{"compound": "O4TaV(010) surface", "space_group": "No. 14", "system": "4.7 Å film", "method": "r2SCAN", "electron affinity [eV]": 4.78}
{"compound": "nickel diselenide (NiSe2)", "space_group": "No. 164", "system": "isolated sheet, 1 layer", "method": "HISS", "remark": "doubtful: this k-mesh is coarse for a metal", "electron affinity [eV]": 4.88}
{"compound": "TlHfS2Cl", "space_group": "P21/m", "system": "(010) surface, 12.8 Å film", "method": "r2SCAN", "electron affinity [eV]": 4.31}
{"compound": "C4HfSiZr2(11-20) surface", "space_group": "No. 156", "system": "8.6 Å film", "method": "LAK", "electron affinity [eV]": 2.67}
{"compound": "BrHNa2O(010) surface", "space_group": "No. 11", "system": "5.6 Å film", "method": "HISS+SOC", "electron affinity [eV]": 1.61}
{"compound": "As2Cs3Na2Rb(11-20) surface", "space_group": "No. 156", "system": "10.8 Å film", "method": "HSE06", "electron affinity [eV]": 1.99}
{"compound": "HfI6Na2", "space_group": "No. 148", "system": "isolated sheet, 2 layers", "method": "LDA", "electron affinity [eV]": 4.39}
{"compound": "K2PdF3Br", "space_group": "Amm2", "system": "(010) surface, 19.8 Å film", "method": "r2SCAN", "electron affinity [eV]": 3.89}
{"compound": "Cd2HgMgTe4(11-20) surface", "space_group": "No. 160", "system": "11.5 Å film", "method": "HISS", "electron affinity [eV]": 3.79}
{"compound": "AsBa2MgSb", "system": "thin (100)-oriented layer, about 10 Å thick (on the ordered crystal's own axes), with Ca for the outermost Ba", "method": "PBEsol", "electron affinity [eV]": 2.95}
{"compound": "Ga3InSSe3", "space_group": "No. 6", "system": "isolated sheet, 1 layer", "method": "r2SCAN+D3(BJ)", "remark": "doubtful", "electron affinity [eV]": 3.82}
{"compound": "Mo4S5Se2Te", "system": "isolated sheet", "method": "PBEsol", "remark": "doubtful", "electron affinity [eV]": 3.69}